RuIr2 (P-3m1), (0001) surface, 13.4 Å film | PET-OMat-S (machine-learned potential) | surface energy per unit area: 2.01 J/m^2
scandium orthoaluminate(11-20) surface (R3c), t_film = 7.7 Å | SevenNet-l3i5 (machine-learned potential) | surface energy per unit area: 1.43 J/m^2
Co2GaAl(110) surface (P4/mmm), t_film = 10.1 Å | SevenNet-l3i5 (machine-learned potential) | surface energy per unit area: 1.57 J/m^2
Pb4SnSe5(11-20) surface (R-3m), t_film = 6.6 Å | DFT-PBE | surface energy per unit area: 0.45 J/m^2
GaAlN2(11-20) surface (R3m), t_film = 4.7 Å | DFT-PBEsol | surface energy per unit area: 2.26 J/m^2
W2Mo(010) surface (Fmmm), t_film = 11.1 Å | DFT-PBEsol | surface energy per unit area: 3.44 J/m^2
In2Ga(001) surface (I4/mmm), t_film = 18.9 Å | DFT-PBEsol | surface energy per unit area: 0.49 J/m^2
K4IrO4(100) surface (I4/m), t_film = 15.6 Å | DFT-PBEsol | surface energy per unit area: 0.54 J/m^2
Ti2SiGe(010) surface (C2/m), t_film = 5.5 Å | PET-MAD-S 1.6 (machine-learned potential) | surface energy per unit area: 1.74 J/m^2
Mg2CdZnO4(010) surface (Cm), t_film = 6.7 Å | DFT-r2SCAN (remark: doubtful: it includes the strain energy of another functional's geometry) | surface energy per unit area: 1.15 J/m^2
zinc-blende GaP (F-43m), (110) surface, 9.7 Å film | PBEsol+D3(BJ) (remark: doubtful: it includes the strain energy of another functional's geometry) | surface energy per unit area: 1.19 J/m^2 [expt.: surface energy = 1.9 J/m² (zinc-blende, (110) face)]
MgAl(11-20) surface (R-3m), t_film = 9.1 Å | DFT-PBE | surface energy per unit area: 0.73 J/m^2
WCrSi4(100) surface (Cmmm), t_film = 8.9 Å | DFT (LDA) (remark: doubtful) | surface energy per unit area: 2.41 J/m^2
FePt (R-3m), (11-20) surface, 9.4 Å film | PET-OMat-S (machine-learned potential) | surface energy per unit area: 2.10 J/m^2
RuSn2(101) surface (I4/mcm), t_film = 4.2 Å | DFT-PBEsol | surface energy per unit area: 1.14 J/m^2
In2NAs (R3m), (11-20) surface, 5.8 Å film | DFT-r2SCAN (remark: doubtful: it includes the strain energy of another functional's geometry) | surface energy per unit area: 0.55 J/m^2
AgCu2Sn(001) surface (Cmcm), t_film = 11.0 Å | DFT-PBE (remark: doubtful: it includes the strain energy of another functional's geometry) | surface energy per unit area: 0.63 J/m^2
InScN2(010) surface (Cm), t_film = 3.5 Å | r2SCAN+D3(BJ)-ATM (remark: doubtful: it includes the strain energy of another functional's geometry) | surface energy per unit area: 1.56 J/m^2
SnZnSi2O6(001) surface (C2/c), t_film = 10.2 Å | DFT-PBEsol | surface energy per unit area: 0.58 J/m^2
NiRhCuAl(110) surface (Pmm2), t_film = 8.6 Å | DFT-r2SCAN (remark: doubtful: it includes the strain energy of another functional's geometry) | surface energy per unit area: 1.48 J/m^2
B2NP (P3m1), (11-20) surface, 8.7 Å film | MACE-MPA-0 (machine-learned potential) | surface energy per unit area: 0.30 J/m^2
IrPd(110) surface (P4/mmm), t_film = 9.7 Å | MACE-MPA-0 (machine-learned potential) | surface energy per unit area: 2.11 J/m^2
Cs3BrI2 (Cmmm), (100) surface, 12.6 Å film | DFT-PBEsol | surface energy per unit area: 0.13 J/m^2
LaY(10-10) surface (R-3m), t_film = 4.2 Å | PET-OMat-S (machine-learned potential) | surface energy per unit area: 0.89 J/m^2
Fe2VN3(11-20) surface (P3m1), t_film = 4.5 Å | DFT-PBEsol (remark: doubtful) | surface energy per unit area: 1.73 J/m^2
Cd2SSe(11-20) surface (P3m1), t_film = 4.2 Å | PET-OMat-S (machine-learned potential) | surface energy per unit area: 0.22 J/m^2
HfMoSi(001) surface (Pnma), t_film = 16.3 Å | DFT-PBE (remark: doubtful: it includes the strain energy of another functional's geometry) | surface energy per unit area: 2.42 J/m^2
NbMoCr2N2 (P4mm), (110) surface, 8.5 Å film | DFT-PBE (remark: doubtful) | surface energy per unit area: 1.82 J/m^2
AgLiS (Cmcm), (100) surface, 9.0 Å film | PET-MAD-S 1.6 (machine-learned potential) | surface energy per unit area: 0.41 J/m^2
CoNiGeSi (P21/m), (001) surface, 11.7 Å film | DFT-PBE (remark: doubtful: it includes the strain energy of another functional's geometry) | surface energy per unit area: 1.63 J/m^2
BAlAsSb(11-20) surface (R3m), t_film = 3.8 Å | DFT-r2SCAN (remark: doubtful: it includes the strain energy of another functional's geometry) | surface energy per unit area: 0.69 J/m^2
CaMg2Sb2 (P-3m1), (10-11) surface, 14.2 Å film | rSCAN (remark: doubtful: it includes the strain energy of another functional's geometry) | surface energy per unit area: 0.80 J/m^2